Calculated properties

According to harmonic transition-state theory on rev-vdW-DF2, dissociation of adsorbed MoO2I2 into MoOI2* and O* on Si-terminated Mo3Si(110) (remark: this method missed its lab check on barriers; it probably has a faster way to split) has a base-10 logarithm of the forward reaction rate constant in s⁻¹ at 200 °C of 5.6, a base-10 logarithm of the forward reaction rate constant in s⁻¹ at 300 °C of 7.0, a base-10 logarithm of the forward reaction rate constant in s⁻¹ at 400 °C of 7.9, a base-10 logarithm of the per-site reverse rate constant in s⁻¹ at 300 °C and unit coverages of 6.9 and a log10 γ at 300 °C, γ = reaction probability per gas-surface collision of 0.0.
According to harmonic transition-state theory on RPBE//rev-vdW-DF2, the reaction cymene* → cyclo[C(C(CH3)2)CHCHC(CH3)CHCH]* + H* on Ru(10-11) (cymene: p-cymene) has a base-10 logarithm of the forward reaction rate constant in s⁻¹ at 200 °C of 10.1, a base-10 logarithm of the forward reaction rate constant in s⁻¹ at 300 °C of 10.6, a base-10 logarithm of the forward reaction rate constant in s⁻¹ at 400 °C of 10.9, a base-10 logarithm of the per-site reverse rate constant in s⁻¹ at 300 °C and unit coverages of 7.5 and a log10 γ at 300 °C, γ = reaction probability per gas-surface collision of -3.6.
At the harmonic transition-state theory on RPBE//rev-vdW-DF2 level, NH3* + I* → NH2* + HI* on TiN(100) (N/Ti termination) (remark: a lower minimum lies just before the saddle) shows a common logarithm of the rate constant of the forward reaction in s⁻¹ per site, at 200 °C and unit coverages of -6.8, a common logarithm of the rate constant of the forward reaction in s⁻¹ per site, at 300 °C and unit coverages of -3.3 and a common logarithm of the rate constant of the forward reaction in s⁻¹ per site, at 400 °C and unit coverages of -0.8.
According to harmonic transition-state theory on rev-vdW-DF2, the reaction CHCHCHCCHCO* → CCHCHCCHCO* + H* on Ir(111) (remark: this method missed its lab check on barriers) has a base-10 logarithm of the forward reaction rate constant in s⁻¹ at 200 °C of 9.4, a base-10 logarithm of the forward reaction rate constant in s⁻¹ at 300 °C of 10.2, a base-10 logarithm of the forward reaction rate constant in s⁻¹ at 400 °C of 10.8 and a base-10 logarithm of the per-site reverse rate constant in s⁻¹ at 300 °C and unit coverages of 8.7.
According to harmonic transition-state theory on rev-vdW-DF2, the reaction N2H4* → NH2NH* + H* on Rh(211) precovered with 9.4 NH per nm² (1.07 nm² cell) (remark: this method missed its lab check on clean surfaces' barriers; the surface itself rearranges) has a base-10 logarithm of the forward reaction rate constant in s⁻¹ at 200 °C of 2.4, a base-10 logarithm of the forward reaction rate constant in s⁻¹ at 300 °C of 4.1, a base-10 logarithm of the forward reaction rate constant in s⁻¹ at 400 °C of 5.2, a base-10 logarithm of the per-site reverse rate constant in s⁻¹ at 300 °C and unit coverages of 2.0 and a log10 of the reactive uptake coefficient at 300 °C, excluding site blocking by the layer of -6.5.
At the harmonic transition-state theory on RPBE//rev-vdW-DF2 level, Rh(C2H4)F5(ads) → RhF5(ads) + C2H4(ads) on mixed-terminated (Al/Rh) RhAl(110) (remark: only an estimate, as no saddle converged; further bonds break past the saddle) shows a base-10 logarithm of the forward reaction rate constant in s⁻¹ at 200 °C of 1.3, a base-10 logarithm of the forward reaction rate constant in s⁻¹ at 300 °C of 3.6, a base-10 logarithm of the forward reaction rate constant in s⁻¹ at 400 °C of 5.2 and a base-10 logarithm of the per-site reverse rate constant in s⁻¹ at 300 °C and unit coverages of -7.5.
According to harmonic transition-state theory on rev-vdW-DF2, PH2* dissociation to PH* + H* at the (110) surface of molybdenum (remark: this method missed its lab check on barriers) has a base-10 logarithm of the forward reaction rate constant in s⁻¹ at 200 °C of 13.0, a base-10 logarithm of the forward reaction rate constant in s⁻¹ at 300 °C of 13.1, a base-10 logarithm of the forward reaction rate constant in s⁻¹ at 400 °C of 13.0 and a base-10 logarithm of the per-site reverse rate constant in s⁻¹ at 300 °C and unit coverages of 4.2.
According to harmonic transition-state theory on optB88-vdW//rev-vdW-DF2, Al(CH3)* + H* → Al* + CH4* on the Cu(111) surface (remark: the same calculation in rev-vdW-DF2 missed its lab check on barriers) has a common logarithm of the rate constant of the forward reaction in s⁻¹ per site, at 200 °C and unit coverages of -6.3, a common logarithm of the rate constant of the forward reaction in s⁻¹ per site, at 300 °C and unit coverages of -3.0, a common logarithm of the rate constant of the forward reaction in s⁻¹ per site, at 400 °C and unit coverages of -0.6 and a base-10 logarithm of the per-site reverse rate constant in s⁻¹ at 300 °C and unit coverages of -0.8.